Calculated properties

At the DFT (r2SCAN) level, Y2Fe2RhIr2B4 in Fmmm shows a unscreened plasma energy of free electrons of 3.16 eV, a least unscreened plasma energy over polarisations of 2.95 eV, a lowest plasmon of 17.97 eV, a sunlight absorbed by an opaque piece of 48 %, a daylight through a 10 nm film of 27 % and a width of hyperbolic range of 0.00 eV.
At the DFT (r2SCAN) level, VW6Mo in P4/mmm shows a unscreened plasma energy of free electrons of 6.74 eV, a least unscreened plasma energy over polarisations of 6.58 eV, a lowest plasmon of 15.84 eV, a plasmonic quality −ε1/ε2 at 633 nm of 0.01, a sunlight absorbed by an opaque piece of 38 % and a daylight through a 10 nm film of 19 %.
At the DFT (r2SCAN) level, Hf2TiPd in P4/mmm shows a unscreened plasma energy of free electrons of 3.18 eV, a lowest plasmon of 12.69 eV, a plasmonic quality −ε1/ε2 at 633 nm of 0.48, a sunlight absorbed by an opaque piece of 41 %, a daylight through a 10 nm film of 28 % and a width of hyperbolic range of 0.00 eV.
At the DFT (r2SCAN) level, Hf6NiBi2 in P-62m shows a unscreened plasma energy of free electrons of 3.27 eV, a least unscreened plasma energy over polarisations of 1.51 eV, a lowest plasmon of 17.85 eV, a sunlight absorbed by an opaque piece of 47 %, a daylight through a 10 nm film of 26 % and a width of hyperbolic range of 0.17 eV.
At the DFT (r2SCAN) level, Zr3Ni2Si4 in C2/m shows a unscreened plasma energy of free electrons of 2.70 eV, a least unscreened plasma energy over polarisations of 2.46 eV, a lowest plasmon of 18.43 eV, a sunlight absorbed by an opaque piece of 46 %, a daylight through a 10 nm film of 25 % and a width of hyperbolic range of 0.00 eV.
At the DFT (r2SCAN) level, BaZn4Ge3 in P4/mmm shows a unscreened plasma energy of free electrons of 3.29 eV, a least unscreened plasma energy over polarisations of 3.09 eV, a lowest plasmon of 12.92 eV, a sunlight absorbed by an opaque piece of 44 %, a daylight through a 10 nm film of 20 % and a width of hyperbolic range of 0.00 eV.
According to DFT (r2SCAN), La2Ni4AuAs3 in P-4m2 has a unscreened plasma energy of free electrons of 3.27 eV, a least unscreened plasma energy over polarisations of 1.83 eV, a lowest plasmon of 14.10 eV, a sunlight absorbed by an opaque piece of 48 %, a daylight through a 10 nm film of 30 % and a width of hyperbolic range of 0.00 eV.
At the DFT (r2SCAN) level, SrPd4CuIn2 in R-3m shows a unscreened plasma energy of free electrons of 5.68 eV, a least unscreened plasma energy over polarisations of 3.98 eV, a lowest plasmon of 10.45 eV, a plasmonic quality −ε1/ε2 at 633 nm of 0.75, a sunlight absorbed by an opaque piece of 33 % and a daylight through a 10 nm film of 41 %.
At the DFT (r2SCAN) level, La3Ni2Rh7 in R-3m shows a unscreened plasma energy of free electrons of 3.11 eV, a least unscreened plasma energy over polarisations of 2.64 eV, a lowest plasmon of 10.32 eV, a plasmonic quality −ε1/ε2 at 633 nm of 0.33, a sunlight absorbed by an opaque piece of 35 % and a daylight through a 10 nm film of 19 %.
At the DFT (r2SCAN) level, PdPt2In2 in C2/c shows a unscreened plasma energy of free electrons of 5.02 eV, a least unscreened plasma energy over polarisations of 4.19 eV, a plasmonic quality −ε1/ε2 at 633 nm of 0.42, a sunlight absorbed by an opaque piece of 37 %, a daylight through a 10 nm film of 33 % and a width of hyperbolic range of 0.00 eV.
At the DFT (r2SCAN) level, Mg2HfIn3 in Cmmm shows a unscreened plasma energy of free electrons of 4.45 eV, a least unscreened plasma energy over polarisations of 4.08 eV, a lowest plasmon of 12.44 eV, a plasmonic quality −ε1/ε2 at 633 nm of 0.10, a sunlight absorbed by an opaque piece of 38 % and a daylight through a 10 nm film of 15 %.
According to DFT (r2SCAN), ordered Mg0.5Zn0.5Al3 in Amm2 has a unscreened plasma energy of free electrons of 10.03 eV, a least unscreened plasma energy over polarisations of 9.74 eV, a lowest plasmon of 15.14 eV, a plasmonic quality −ε1/ε2 at 633 nm of 1.2, a sunlight absorbed by an opaque piece of 12 % and a daylight through a 10 nm film of 8 %.
According to DFT (r2SCAN), Sc2HfPt3Ge3 in Amm2 has a unscreened plasma energy of free electrons of 2.93 eV, a least unscreened plasma energy over polarisations of 2.07 eV, a lowest plasmon of 16.58 eV, a sunlight absorbed by an opaque piece of 52 %, a daylight through a 10 nm film of 29 % and a width of hyperbolic range of 0.00 eV.
According to r2SCAN+rVV10, BiAs3 in Pmm2 has a unscreened plasma energy of free electrons of 1.94 eV, a least unscreened plasma energy over polarisations of 1.31 eV, a lowest plasmon of 17.53 eV, a sunlight absorbed by an opaque piece of 37 %, a daylight through a 10 nm film of 14 % and a width of hyperbolic range of 0.22 eV.
According to DFT (r2SCAN), ZrPt2 in I4/mmm has a unscreened plasma energy of free electrons of 4.34 eV, a least unscreened plasma energy over polarisations of 3.92 eV, a lowest plasmon of 11.87 eV, a sunlight absorbed by an opaque piece of 50 %, a daylight through a 10 nm film of 31 % and a width of hyperbolic range of 0.00 eV.
According to DFT (r2SCAN), La2Ru2Ga2C in C2/m has a unscreened plasma energy of free electrons of 2.94 eV, a least unscreened plasma energy over polarisations of 2.20 eV, a lowest plasmon of 13.74 eV, a sunlight absorbed by an opaque piece of 51 %, a daylight through a 10 nm film of 26 % and a width of hyperbolic range of 0.00 eV.
At the DFT (r2SCAN) level, Sr3Pd4Zn2 in C2/m shows a unscreened plasma energy of free electrons of 4.26 eV, a least unscreened plasma energy over polarisations of 3.35 eV, a lowest plasmon of 7.02 eV, a plasmonic quality −ε1/ε2 at 633 nm of 0.46, a sunlight absorbed by an opaque piece of 40 % and a daylight through a 10 nm film of 45 %.
At the DFT (r2SCAN) level, Na15Pb4 in I-43d shows a unscreened plasma energy of free electrons of 1.03 eV, a lowest plasmon of 7.73 eV, a plasmonic quality −ε1/ε2 at 633 nm of 0.22, a sunlight absorbed by an opaque piece of 48 %, a daylight through a 10 nm film of 34 % and a mean interband ε2 from 800 to 2500 nm of 20.
According to DFT (r2SCAN), Ca2RuAgN in P4/mmm has a unscreened plasma energy of free electrons of 4.77 eV, a least unscreened plasma energy over polarisations of 2.78 eV, a lowest plasmon of 8.09 eV, a plasmonic quality −ε1/ε2 at 633 nm of 0.45, a sunlight absorbed by an opaque piece of 36 % and a daylight through a 10 nm film of 38 %.
At the DFT (r2SCAN) level, La2Mo2N5 in P4/mmm shows a unscreened plasma energy of free electrons of 4.07 eV, a least unscreened plasma energy over polarisations of 2.89 eV, a lowest plasmon of 13.36 eV, a sunlight absorbed by an opaque piece of 55 %, a daylight through a 10 nm film of 32 % and a width of hyperbolic range of 0.00 eV.
At the DFT (r2SCAN) level, LaTa2Ru3 in P4/mmm shows a unscreened plasma energy of free electrons of 4.50 eV, a least unscreened plasma energy over polarisations of 4.13 eV, a lowest plasmon of 12.29 eV, a sunlight absorbed by an opaque piece of 43 %, a daylight through a 10 nm film of 16 % and a width of hyperbolic range of 0.00 eV.
At the DFT (r2SCAN) level, Y2Pd2Cu in Immm shows a unscreened plasma energy of free electrons of 3.62 eV, a least unscreened plasma energy over polarisations of 2.86 eV, a lowest plasmon of 10.15 eV, a plasmonic quality −ε1/ε2 at 633 nm of 0.24, a sunlight absorbed by an opaque piece of 41 % and a daylight through a 10 nm film of 33 %.
According to DFT (r2SCAN), HoCuGe in P63mc has a unscreened plasma energy of free electrons of 2.09 eV, a least unscreened plasma energy over polarisations of 1.34 eV, a lowest plasmon of 15.16 eV, a sunlight absorbed by an opaque piece of 47 %, a daylight through a 10 nm film of 19 % and a width of hyperbolic range of 0.00 eV.
According to DFT (r2SCAN), Ru6CuP4 in P-6m2 has a unscreened plasma energy of free electrons of 2.79 eV, a least unscreened plasma energy over polarisations of 2.23 eV, a lowest plasmon of 22.82 eV, a sunlight absorbed by an opaque piece of 44 %, a daylight through a 10 nm film of 21 % and a width of hyperbolic range of 0.00 eV.